HfI₂Br (space group #12), gap: HSE06, wavelength: 589, thickness: 500 by r²SCAN with independent particles and HSE06's gap, at long wavelengths => long-wave refractive index by independent particles 2.29, long-wave birefringence by independent particles 0.341
Mg3GeO5 (space group P21/m) by r2SCAN meta-GGA => density 4.15 g/cm³, energy above competing phases 1 meV/atom, cohesive energy 5.24 eV/atom
MnO (space group P42/mnm) by r²SCAN+U => spin polarisation of a current along its best direction 0.00 %, largest altermagnetic splitting 0.00 eV, mean altermagnetic splitting 0.000 eV, lead of the best altermagnetic order over the best other -3.6 meV per magnetic atom
Cu₂RuS₃ (space group #1) by r²SCAN+rVV10 => density 6.16 g/cm³, energy above competing phases 60 meV/atom, cohesive energy 4.45 eV/atom
SrLa₂NiTe₅ (space group #47) by r2SCAN meta-GGA => energy of formation -1.38 eV per atom
SbAs (space group C2/m) by r²SCAN+rVV10 => density 5.97 g/cm³, energy above competing phases 28 meV/atom, cohesive energy 2.91 eV/atom, states at Fermi level 0.05 per eV per atom [lab value: SbAs (hexagonal, R-3m): density = 6 g/cm³ (298 K)]
Ca₂Ga(CN₂)₂N (space group #143) by r2SCAN meta-GGA => density 2.90 g/cm³, energy above competing phases 145 meV/atom, cohesive energy 5.42 eV/atom
Ba2CaC6O6N6 (space group R-3) by r2SCAN meta-GGA => shear modulus 25 GPa, Young's modulus 65 GPa